{"formula": "V4MnRh5", "sg": "P4/mmm, tetragonal", "xc": "r2SCAN", "magnetization [T]": 0.003, "spin polarization at EF [%]": 2}
{"formula": "Chevrel-phase SrMo6S8", "xc": "r2SCAN", "magnetization [T]": 0.071, "spin polarization at EF [%]": -19}